{"formula": "wurtzite GaN", "sg": "P63mc", "case": "Cd on Ga's site next to Mn on Ga's site, charge +1, spin 1, about Cs symmetry, nucleus: Ga with 4 N at 1.92 to 2.01 Å, 3.22 Å from the atom with the most spin, mean of 2 alike", "xc": "DD-PBE0 on HSE06 geometries", "⁶⁹Ga quadrupole coupling constant [MHz]": 28.8, "∫(ρ↑ − ρ↓) dV over the atom's Voronoi cell [electrons]": 0.010}